Task: estimate the r2SCAN result for an O atom (bonded to 2 In, 1 Ga and 1 Zn at 1.88 to 2.21 Å) in a-In–Ga–Zn–O with cation ratio In:Ga:Zn = 4:2:3 (defect-free quenched configuration #4) (remark: such values missed their lab check; a learned potential made the glass).
Answer: ¹⁷O NMR quadrupolar coupling parameter C_Q -1.62 MHz and quadrupolar asymmetry parameter ηQ 0.54

Task: estimate the LC-ωPBE-D3(BJ)/SMD//B3LYP-D4 result for Si–O bond cleavage in Si(OH)F2-OSiH3 (a cluster model of SiO2) by HCl in aqueous solution (microsolvated by 3 additional H2O, c(preassociated etchant) = 1 mol/L, competing associative path, not the lowest path found) (remark: this method missed its lab check).
Answer: Gibbs free energy of activation ΔG‡ at 25 °C for the greatest climb from the reactants or any previously reached minimum 84.7 kJ/mol